Calculated properties

We ran r2SCAN with semicore states on an O atom (bonded to 1 Ga and 2 Zn at 1.85 to 1.90 Å) in amorphous gallium-zinc oxide (2:1 Ga:Zn) (pristine, quenched model 1) (remark: such values missed their lab check; a learned potential made the glass) and found that its ¹⁷O QCC (C_Q) is 5.13 MHz.

We ran r2SCAN on the bcc Mo Σ13 (431)[-111] symmetric tilt grain boundary containing Mg (one solute per 1.01 nm² of boundary area) (remark: only its sign was checked against measurements) and found that its Rice-Wang change in work of separation per solute atom, solute left in its as-cleaved position (negative if embrittling) is -0.89 eV and its solute-induced change in work of separation, without solute migration to a more stable surface site is -0.14 J/m2.